LaNiBi (space group P63/mmc), on the lattice of LaNiSb
functional: GGA-PBEsol
remark: without LO-TO splitting
highest Γ-point phonon frequency: 228 1/cm

In6PAs3Sb2 (space group P-4m2)
functional: GGA-PBEsol
elastic modulus C$_{44}$: 31.49 GPa
isotropic Poisson ratio (VRH): 0.299
Vickers hardness H$_V$ from an empirical formula: 3.657 GPa
longitudinal wave speed c$_L$ in a polycrystal: 3.907 km s⁻¹
polycrystalline shear wave velocity: 2.093 km s⁻¹
Debye temperature from elastic constants: 224.6 K

lead selenide (PbSe) (space group #139)
functional: r2SCAN+rVV10
density: 8.207 g/cm³
⟨d$_{NN}$⟩: 3.067 Å
lattice parameter a: 4.338 Å
lattice parameter c: 6.154 Å
avg. NN distance at the Pb site (3 neighbors): 3.067 Å
measured: PbSe (Fm-3m): density 8.15 g/cm³ (300 K)

Hf$_4$CN$_3$ (space group #139)
functional: r2SCAN meta-GGA
ab-plane electron-phonon resistivity at 300 K: 11.47 uOhm cm
phonon-induced electrical resistivity in the c direction at 300 K: 23.43 uOhm cm
electron-phonon coupling strength λ: 0.544
electron mean free path at 300 K: 7.691 nm

LaRuAsO (space group #129)
functional: GGA-PBEsol
remark: without LO-TO splitting
highest Γ-point phonon frequency: 419 1/cm

InGa$_2$Zn (space group #123), on the lattice of InGa2Sn
functional: GGA-PBEsol
calculated band-gap energy: 0.00 eV

SnGeSSe (space group #59), at 0.5 GPa
functional: GGA-PBEsol
lattice parameter a: 3.973 Å
b-axis length: 5.637 Å
lattice parameter c: 8.004 Å
density: 5.601 g/cm³
⟨d$_{NN}$⟩: 2.744 Å
shortest Se–neighbor distance in the first coordination shell: 2.806 Å

TaIrCu$_4$ (space group #216)
functional: r2SCAN meta-GGA
remark: doubtful
intrinsic resistivity at 300 K: 29.9 uOhm cm

cobalt phosphosulfide (CoPS) (space group #31), -2% uniaxial strain along [100]
functional: HSE06 hybrid DFT
calculated band-gap energy: 0.98 eV
measured: unstrained CoPS (pyrite-type derivative, tetragonal): band gap 0.4 eV (298 K)

Zr3FeRh2 (space group P4/mmm)
functional: GGA-PBEsol
enthalpy of formation: -0.58 eV/atom

Ra$_2$YSbO$_6$ (space group #225)
functional: r2SCAN meta-GGA
enthalpy of formation: -2.89 eV/atom

Sr4ZnIn (space group P4/mmm), +2.4% uniaxial strain along [001]
functional: r2SCAN meta-GGA
remark: without LO-TO splitting
highest Γ-point phonon frequency: 109 1/cm